orthorhombic BC2N (No. 17), -1.6% biaxial strain in the (010) plane by rev-vdW-DF2 (remark: doubtful: it includes the strain energy of another functional's geometry) => strain energy Es 15.23 meV atom⁻¹
rhombohedral Hf2Zr2C3N (No. 166), +1.2% biaxial strain in the (0001) plane by PET-OMat-S (machine-learned potential) => volume 12.8 Å3/atom
rhombohedral SnSi4CGe4 (No. 160) by GFN1-xTB (tight binding) => volume 21.3 Å3/atom
tetragonal hafnium tantalum carbide HfTaC2 (No. 123) by r²SCAN (remark: without LO-TO splitting) => ω_max(Γ) 635 cm-1
SrRuO3 (Imma) by GGA-PBE => N(E) within ~0.2 eV of EF 0.390 states/eV per atom, spin polarization near the Fermi level -52.37 %, largest atomic spin magnetic moment 1.360 μB, E − E(C2/m) -22.33 meV atom⁻¹; vs measured: SrRuO3 (perovskite, Pnma): ordered moment 1.4 μB (for Ru, neutron diffraction)
monoclinic indium scandium oxide InScO3 (No. 12) by GGA-PBE (remark: doubtful: it includes the strain energy of another functional's geometry) => ΔEf -2.45 eV/atom
Ta3NbC4 (C2/m) by TPSS => calculated bandgap 0.00 eV
HfGeSiO6 (P2) by GGA-PBEsol (remark: doubtful) => harmonic mean of the directional hole effective masses 2.572 m_e